DFT results

SrCaC4N4S4 (C2) by DFT (PBEsol) -> shear modulus (Hill average) 15.76 GPa, Young's modulus (Hill average) 39.94 GPa, Poisson's ratio (Hill average) 0.267, longitudinal speed of sound in a polycrystal 4.528 km/s, transverse speed of sound in a polycrystal 2.552 km/s
Ge3Ni2Ru (P4/mmm, #123) by DFT (PBEsol) -> elastic constant C33 242.6 GPa, elastic constant C44 28.91 GPa, Poisson's ratio (Hill average) 0.398, longitudinal speed of sound in a polycrystal 4.993 km/s, transverse speed of sound in a polycrystal 2.058 km/s, elastic Debye temperature 295.9 K